Simulation summary

With optB86b-vdW on r2SCAN geometries, we obtain for Re migration by the vacancy mechanism in TaSi2 (space group P6222) (on Ta's site, paired with a vacancy of Ta) (remark: the same calculation in r2SCAN missed its lab check; an upper bound) a Q at fixed vacancy concentration of 5.31 eV.
With optB86b-vdW on r2SCAN geometries, we obtain for Ir diffusion by exchange with a vacancy in V2AlC (vanadium aluminum carbide) (space group P63/mmc) (on the Al sublattice, in a pair with one Al vacancy) (remark: the same calculation in r2SCAN missed its lab check) a Q at fixed vacancy concentration of 1.10 eV.
With PBEsol on r2SCAN geometries, we obtain for Cd diffusion by exchange with a vacancy in TaN (tantalum nitride) (space group P-62m) (on the Ta sublattice, in a pair with one Ta vacancy) (remark: the same calculation in r2SCAN missed its lab check; may not be converged with the cell's size) a Q at fixed vacancy concentration of 4.73 eV.
With PBEsol on r2SCAN geometries, we obtain for Ir diffusion by exchange with a vacancy in TiSi2 (titanium disilicide) (space group Fddd) (Ti-site substitutional–vacancy pair, vacancy also on the Ti site, a shortest and c longest axis) (remark: the same calculation in r2SCAN missed its lab check; an upper bound) a Q at fixed vacancy concentration of 3.80 eV.